First-principles data

## gaseous SiBr3I⁻, doublet, anion of: tribromoiodosilane
ωB97X-D3(BJ) results
maximum bond angle θ(Br-Si-I): 148 degrees